Computed values

crystal	symmetry	case	theory	remark	calculated band gap [eV]
Sc$_2$Te$_3$ (010) surface	P2$_1$/m	8.1 Å film	HSE12s	-	1.73
CaIn2Ga2	I4/mmm	(100) surface, 9.1 Å film	HSE06 hybrid DFT	-	0.00
MgSnGe$_2$O$_6$ (001) surface	C2/c	5.4 Å film	HSE06 hybrid DFT	-	4.62
Hf$_4$Se	-	(100)-cut slab, about 8 Å thick, with Sn for the outermost Hf	HSE12s	-	0.00
SrY$_2$F$_8$ (001) surface	C2	15.4 Å film	HSE12	-	8.98
LaAgPb (11$\bar{2}$0) surface	P6$_3$mc	9.7 Å film	HSE06 hybrid DFT	-	0.00
Zn$_4$Al	-	(10$\bar{1}$1)-cut slab, about 10 Å thick ({733} on the underlying cubic axes), with Li for the outermost Zn	HSE06 hybrid DFT	-	0.00
MnRhCl6	C2	sheet, 1 layer	HSE06 hybrid DFT	-	1.41
MgHg$_2$S$_3$ (100) surface	Cmc2$_1$	6.1 Å film	HSE12	-	3.35
Fr$_2$PdBr$_6$	Fm$\bar{3}$m	-	HSE06 hybrid DFT	-	1.92
Pd$_2$GeSi	P4mm	-	OFR2	-	0.00
Cs$_2$TlH$_3$F$_6$	C2/m	-	RS-DDH	-	8.68
Zr$_2$CoPtCu$_2$Al$_2$	P$\bar{4}$m2	-	r2SCAN meta-GGA	-	0.00
MgZn$_2$N$_2$ (11$\bar{2}$0) surface	P$\bar{3}$m1	8.3 Å film	HISS	-	1.69
SnGe	P63mc	(10-10) surface, 11.2 Å film, hydrogen-capped	HSE12s	-	0.99
Li2ZnSi	P63/mmc	(0001) surface, 4.1 Å film	HISS	-	0.45
PbCdBr$_2$I$_2$	P$\bar{1}$	-	LC-ωPBE	-	8.04
FrCs$_3$H$_4$O$_4$	P1	-	HSE12s	-	5.20
Mg2RhCoSb2	Ibam	-	HISS	-	0.00
LaPtAs (11$\bar{2}$0) surface	P$\bar{6}$m2	10.8 Å film	r²SCAN+rVV10	-	0.00
SrMg$_2$InGe (100) surface	I4mm	4.5 Å film	HSE06 hybrid DFT	-	0.00
V$_4$Co$_5$RhPt$_2$	Cm	-	GGA-PBEsol	doubtful: it relaxed to a cell whose proportions differ from the given one's by over 8%	0.00
Hf$_2$Au$_3$	-	(110)-cut slab, about 7 Å thick	DFT-LDA	-	0.00
Y$_3$AsP$_2$O$_{12}$	C222	-	DFT-LDA	-	4.19
NbPt	-	(100)-cut slab, about 9 Å thick	r2SCAN meta-GGA	-	0.00
BaZnTiSe4	P4/nbm	(100) surface, 16.3 Å film	HISS	-	3.01
LaNi$_9$In$_2$ (100) surface	P4/mbm	12.3 Å film	HSE06 hybrid DFT	-	0.00
Na$_2$Li$_2$HfO$_4$	P$\bar{1}$	-	HSE12	-	5.37
Pd$_6$Al$_5$ (001) surface	Immm	6.4 Å film	HISS	-	0.00
Pb$_5$CdS$_6$ (10$\bar{1}$0) surface	P$\bar{3}$m1	3.6 Å film	GGA-PBEsol	-	0.86
Bi$_3$AsSe$_3$ (010) surface	P2$_1$/m	6.3 Å film	HSE12s	-	0.21
CaP$_4$	P2$_1$/c	-	BLYP	-	0.49